{"compound": "EuAu5", "space_group": "P6/mmm, No. 191", "method": "r2SCAN", "colour CIELAB (L*)": 80, "colour CIELAB (a*)": 3, "colour CIELAB (b*)": 11, "colour CIELAB (C*)": 12}
{"compound": "Pd2RhSb", "space_group": "F-43m", "method": "r2SCAN", "colour CIELAB (L*)": 78, "colour CIELAB (a*)": 4, "colour CIELAB (b*)": 9, "colour CIELAB (C*)": 10}
{"compound": "Sr2Pt4AgIn3", "space_group": "P-4m2, No. 115", "method": "r2SCAN", "colour CIELAB (L*)": 81, "colour CIELAB (a*)": 0.00, "colour CIELAB (b*)": 7, "colour CIELAB (C*)": 7}
{"compound": "LaYPt10", "space_group": "Pmmm, No. 47", "method": "r2SCAN", "colour CIELAB (L*)": 84, "colour CIELAB (a*)": -2, "colour CIELAB (b*)": 4, "colour CIELAB (C*)": 5}
{"compound": "Y2Ni7Zn3", "space_group": "P2/m, No. 10", "method": "r2SCAN", "colour CIELAB (L*)": 83, "colour CIELAB (a*)": -2, "colour CIELAB (b*)": 5, "colour CIELAB (C*)": 5}
{"compound": "Zr4Ni2Ga5", "space_group": "P2/m, No. 10", "method": "r2SCAN", "colour CIELAB (L*)": 78, "colour CIELAB (a*)": 0.00, "colour CIELAB (b*)": 1, "colour CIELAB (C*)": 1}
{"compound": "TlNiS", "space_group": "P2_1/c, No. 14", "method": "r²SCAN+rVV10", "colour CIELAB (L*)": 73, "colour CIELAB (a*)": -3, "colour CIELAB (b*)": 2, "colour CIELAB (C*)": 3}
{"compound": "Ca2MgIn9", "space_group": "P4/mmm, No. 123", "method": "r2SCAN", "colour CIELAB (L*)": 94, "colour CIELAB (a*)": -1, "colour CIELAB (b*)": 2, "colour CIELAB (C*)": 2}
{"compound": "YPd3Au3", "space_group": "R-3, No. 148", "method": "r2SCAN", "colour CIELAB (L*)": 79, "colour CIELAB (a*)": -1, "colour CIELAB (b*)": 6, "colour CIELAB (C*)": 6}
{"compound": "CaInGa", "space_group": "P6_3mc, No. 186", "method": "r2SCAN", "colour CIELAB (L*)": 87, "colour CIELAB (a*)": -2, "colour CIELAB (b*)": 4, "colour CIELAB (C*)": 5}
{"compound": "Rh4Pd2In2C", "space_group": "P4/mmm, No. 123", "method": "r2SCAN", "colour CIELAB (L*)": 84, "colour CIELAB (a*)": 1, "colour CIELAB (b*)": 6, "colour CIELAB (C*)": 6}
{"compound": "Ti4RhIn3", "space_group": "P4/mmm, No. 123", "method": "r2SCAN", "colour CIELAB (L*)": 76, "colour CIELAB (a*)": 2, "colour CIELAB (b*)": 1, "colour CIELAB (C*)": 2}
{"compound": "CaPd14Bi", "space_group": "P4/mmm, No. 123", "method": "r2SCAN", "colour CIELAB (L*)": 83, "colour CIELAB (a*)": 0.00, "colour CIELAB (b*)": 5, "colour CIELAB (C*)": 5}
{"compound": "Ta3Nb4Ni6", "space_group": "R-3m, No. 166", "method": "r2SCAN", "colour CIELAB (L*)": 81, "colour CIELAB (a*)": 0.00, "colour CIELAB (b*)": 0.00, "colour CIELAB (C*)": 0.00}
{"compound": "ZrAsP", "space_group": "Pnma, No. 62", "method": "r2SCAN", "colour CIELAB (L*)": 75, "colour CIELAB (a*)": 1, "colour CIELAB (b*)": -4, "colour CIELAB (C*)": 4}
{"compound": "La2Am", "space_group": "R-3m, No. 166", "method": "r2SCAN", "colour CIELAB (L*)": 84, "colour CIELAB (a*)": -1, "colour CIELAB (b*)": 1, "colour CIELAB (C*)": 1}